DFT results

According to GGA-PBE, rutile nickelous fluoride (-0.8% biaxial strain in the (001) plane) has a m$_{e}$* of 2.15 m₀.

According to GGA-PBE, SnZrPbBaO$_{6}$ (P4mm) has a m$_{e}$* of 0.44 m₀.

According to AM05, cubic barium zirconium oxide has a m$_{e}$* of 0.47 m₀.

According to WC, SnSiO$_{4}$ (Cmmm) has a m$_{e}$* of 0.27 m₀.

At the GGA-PBEsol level, GaAl$_{5}$N$_{6}$ (P4/mmm) shows a m$_{e}$* of 0.50 m₀.

According to GLLB-SC, GaB3N2As2 (Pmm2) (at 4 GPa) has a m$_{e}$* of 0.43 m₀.

According to GGA-PBEsol, Ba2AlTaO6 (P4/mmm) (remark: doubtful) has a m$_{e}$* of 0.41 m₀.

According to GGA-PBEsol, AgRbO (I4/mmm) (on the lattice of CsAgO) has a m$_{e}$* of 0.54 m₀.

According to r²SCAN, SnSi$_{4}$C$_{5}$ (P3m1) (+0.75% biaxial strain in the (0001) plane) has a m$_{e}$* of 0.33 m₀.

At the PBEsol+D3(BJ) level, Li$_{6}$NCl$_{3}$ (I4/m) shows a m$_{e}$* of 0.41 m₀.

At the GGA-PBE level, W$_{2}$GaCuO$_{8}$ (P2) (-1.5% biaxial strain in the (001) plane) shows a m$_{e}$* of 1.43 m₀.

According to GGA-PBE, rhombohedral Sn$_{2}$K$_{2}$O$_{3}$ has a m$_{e}$* of 0.31 m₀.

At the GGA-PBEsol level, Ca$_{6}$As$_{2}$Cl$_{3}$Br$_{3}$ (Pmmm) (-4.5% biaxial strain in the (001) plane, other dimensions held) shows a m$_{e}$* of 0.32 m₀.

According to GGA-PBEsol, SiGe (P6$_{3}$/mmc) has a m$_{e}$* of 0.17 m₀.

At the GGA-PBE level, ZrPbSc$_{2}$O$_{6}$ (Pmn2$_{1}$) (+1.5% uniaxial strain along [100]) (remark: doubtful) shows a m$_{e}$* of 5.49 m₀.

At the DFT-LDA level, CdSn$_{2}$CaO$_{4}$ (Pm) (at 3 GPa) (remark: doubtful) shows a m$_{e}$* of 0.52 m₀.